Simulation summary

## YRh2P2 (P4/nmm)
r2SCAN meta-GGA results
bulk modulus B0: 176 GPa

## Ti4TaB6 (#65)
r2SCAN meta-GGA results
atomic volume: 10.1 Å³/atom

## C4H12N2S2Zn (#15)
r2SCAN + SOC results
valence-band spin-splitting energy: 0.00 meV
linear-in-k valence-band spin-splitting parameter: 0.00 eV Å
conduction band spin-splitting energy: 0.00 meV
SOC-induced spin-splitting parameter α (conduction band): 0.00 eV Å

## SrTiNi2 (#123)
r2SCAN meta-GGA results
atomic volume: 17.6 Å³/atom

## Mg2Ni3P (#166)
r2SCAN meta-GGA results
colour parameter L*: 80
a*: 1
b* coordinate in CIELAB colour space: 9
metric chroma C*ab: 9

## Na3CeSc2S6 (#12)
r2SCAN meta-GGA results
E above hull: 24 meV atom⁻¹
cohesion energy: 4.77 eV atom⁻¹
ρ: 3.13 g/cm^3

## MnNiAl2 (#123)
r2SCAN meta-GGA results
shear modulus: 66.7 GPa
Young's modulus: 170 GPa
Poisson's ratio ν: 0.27
ρ: 5.48 g/cm^3
bulk modulus under hydrostatic loading: 126 GPa
universal elastic anisotropy index: 4.7

## PbCrF4 (#140)
r2SCAN+U results
number of electrons in occupied 6s states per Pb atom: 1.9
occupied Pb 6s band centre relative to the VBM: -6.37 eV
number of electrons in occupied 6p states per Pb atom: 0.6
occupied Pb 6p band centre relative to the VBM: -5.80 eV
number of electrons in occupied 3d states per Cr atom: 4.3
occupied Cr 3d band centre relative to the VBM: -1.04 eV